hybrid DFT (HSE06) run on 2H-aluminum nitride, Hf dopant on an Al site next to a S dopant on a N site, charge 0, spin 1, about C3v symmetry, nucleus: N with 3 Al at 1.84 to 1.86 Å and 1 Hf at 2.10 Å, 2.1 Å from the atom with the most spin, mean of 3 alike finished: ¹⁴N Fermi contact hyperfine constant = -1.36 MHz, ¹⁴N dipolar HFCC A_dip (A∥ = A_iso + 2A_dip) = 1.15 MHz, ¹⁴N quadrupole coupling constant e²qQ/h = -0.96 MHz, η_EFG = 0.31, net spin within the atom's Voronoi cell = 0.067 electrons, PAW-sphere s spin population of the atom = -0.001 electrons
PBEsol on HSE06 geometries run on wurtzite gallium(III) nitride (P6_3mc), Al dopant on a Ga site next to F at an interstitial site, charge 0, spin 1/2, about Cs symmetry, nucleus: N with 3 Ga at 1.88 to 1.94 Å and 1 F at 2.10 Å, with the most spin (remark: this charge is never the stable one) finished: ¹⁴N Fermi contact hyperfine constant = 24.4 MHz, ¹⁴N dipolar HFCC A_dip (A∥ = A_iso + 2A_dip) = 34.7 MHz, ¹⁴N quadrupole coupling constant e²qQ/h = 3.18 MHz, net spin within the atom's Voronoi cell = 0.704 electrons